Formula & Symmetry & Case & Functional & Remark & Result \\
\hline
HfC & Fm$\bar{3}$m & under uniaxial tension along [100], all other stress components relaxed & r2SCAN & - & minimum eigenvalue of the acoustic tensor at 5% tensile strain 150.4 GPa; minimum eigenvalue of the acoustic tensor at 7.5% tensile strain 123.0 GPa \\
RuSi & Pm$\bar{3}$m & (110)[1$\bar{1}$0] shear loading, all other σ$_{ij}$ = 0 & r2SCAN & - & minimum eigenvalue of the acoustic tensor at 7% shear strain 67.5 GPa; minimum eigenvalue of the acoustic tensor at 10.5% shear strain 58.6 GPa \\
VC & Fm$\bar{3}$m & under uniaxial tension along [111], all other stress components relaxed & r2SCAN & run without spin, though a magnetic state lies lower at the highest stress; past the first instability in r2SCAN & minimum eigenvalue of the acoustic tensor at 10% tensile strain 127.8 GPa; minimum eigenvalue of the acoustic tensor at 17.5% tensile strain 26.7 GPa; minimum eigenvalue of the acoustic tensor at 27.5% tensile strain -37.5 GPa \\
TiAl & P4/mmm & L1₀, (111)[11$\bar{2}$] shear, other stresses relaxed & r2SCAN & run without spin, though a magnetic state lies lower at the highest stress; past the first instability in r2SCAN & minimum eigenvalue of the acoustic tensor at 14% shear strain 21.0 GPa; minimum eigenvalue of the acoustic tensor at 17.5% shear strain 12.0 GPa \\
BeSe & F$\bar{4}$3m & under uniaxial tension along [100], all other stress components relaxed & r2SCAN & past the first instability in r2SCAN & minimum eigenvalue of the acoustic tensor at 30% tensile strain 1.7 GPa; minimum eigenvalue of the acoustic tensor at 32.5% tensile strain -13.9 GPa; minimum eigenvalue of the acoustic tensor at 35% tensile strain -12.0 GPa; minimum eigenvalue of the acoustic tensor at 37.5% tensile strain -18.9 GPa; minimum eigenvalue of the acoustic tensor at 42.5% tensile strain -32.3 GPa \\
Pd$_2$Si & P$\bar{6}$2m & Fe$_2$P prototype, [2$\bar{1}$$\bar{1}$0] tensile loading, all other stresses zero & r2SCAN & - & minimum eigenvalue of the acoustic tensor at 13.8% tensile strain 3.9 GPa \\
CuI & F-43m & in tension along [110], other stresses relaxed & r2SCAN & past the first instability in r2SCAN & minimum eigenvalue of the acoustic tensor at 17.5% tensile strain 1.9 GPa \\
SrF$_2$ & Fm$\bar{3}$m & cubic fluorite, shear plane (111), shear direction [11$\bar{2}$], all other σ$_{ij}$ = 0 & r2SCAN & past the first instability in r2SCAN & minimum eigenvalue of the acoustic tensor at 24.5% shear strain 9.3 GPa; minimum eigenvalue of the acoustic tensor at 28% shear strain 1.6 GPa; minimum eigenvalue of the acoustic tensor at 31.5% shear strain -14.7 GPa \\
ZnO & P6$_3$mc & B4 phase, fixed isotropic pressure 4 GPa, tensile axis [2$\bar{1}$$\bar{1}$0], all other stresses relaxed, hydrostatic state as the reference for stress and strain & r2SCAN & - & minimum eigenvalue of the acoustic tensor at 15% tensile strain 9.0 GPa \\
Ni & Fm$\bar{3}$m & (001)[110] shear loading, all other σ$_{ij}$ = 0 & PBEsol & past the first instability in PBEsol & minimum eigenvalue of the acoustic tensor at 17.5% shear strain -16.8 GPa; minimum eigenvalue of the acoustic tensor at 21% shear strain -29.9 GPa \\
RhAl & Pm$\bar{3}$m & under uniaxial tension along [111], all other stress components relaxed & r2SCAN & - & minimum eigenvalue of the acoustic tensor at 10% tensile strain 55.4 GPa; minimum eigenvalue of the acoustic tensor at 15% tensile strain 27.8 GPa \\
TiSi$_2$ & Fddd & C54 phase (b < a < c setting), uniaxial compressive stress along [100], all other stress components relaxed & r2SCAN & past the first instability in r2SCAN & ρv² of the softest acoustic phonon as q → 0 (compressive strain ε = 12%) 7.4 GPa; ρv² of the softest acoustic phonon as q → 0 (compressive strain ε = 14%) -37.1 GPa; ρv² of the softest acoustic phonon as q → 0 (compressive strain ε = 14.8%) -99.4 GPa \\
BAs & F$\bar{4}$3m & pulled along [111] under a steady isostatic pressure of 8 GPa, otherwise free to deform, stress and strain zeroed after pressurization & r2SCAN & - & minimum eigenvalue of the acoustic tensor at 15% tensile strain 58.6 GPa \\
SiC & F$\bar{4}$3m & compression ∥ [110], all other σ$_{ij}$ = 0 & r2SCAN & past the first instability in r2SCAN & ρv² of the softest acoustic phonon as q → 0 (compressive strain ε = 14%) -4.0 GPa; ρv² of the softest acoustic phonon as q → 0 (compressive strain ε = 16%) -33.0 GPa; ρv² of the softest acoustic phonon as q → 0 (compressive strain ε = 18%) -54.9 GPa; ρv² of the softest acoustic phonon as q → 0 (compressive strain ε = 20%) -65.1 GPa \\